Calculations on germanium substituting for aluminum neighboring a vacancy on the nitrogen sublattice in AlN (charge -2) with r2SCAN (remark: such values missed their lab check, which had only other elements) yield an initial-state ΔEB(Al 2p) w.r.t. perfect crystal (avg. of 2 atoms at r = 2.7 Å from defect center, lower-valued of 2 site types at this r) of -1.12 eV, an initial-state Al 2p core-level shift (CLS, binding-energy scale) from pristine bulk for one atom in the shell 2.7 Å from the defect center, higher in value of the shell's 2 site classes of -0.86 eV, an initial-state Al 2p core-level binding energy shift relative to the pristine crystal for an atom 2.9 Å from the defect center of -1.04 eV, an initial-state Al 2p core-level binding-energy shift relative to the perfect crystal (single atom 3.1 Å from the defect center, lower value of the 2 inequivalent sites at that distance) of -1.19 eV, a mean Al 2p BE shift vs. defect-free bulk in the initial-state approximation (2 atoms 3.1 Å from the defect centre, higher-valued of 2 groups at this distance) of -0.93 eV and an initial-state Al 2p core-level binding energy shift relative to the pristine crystal for an atom 3.2 Å from the defect center of -1.17 eV.